Calculated properties

DFT (PBEsol) run on RhCo3Pt2 (P2/m) finished: average distance from the Rh site to its 12 nearest neighbors = 2.609 Å
DFT (PBEsol) run on RhCu2 (C2/m) finished: average distance from the Rh site to its 12 nearest neighbors = 2.588 Å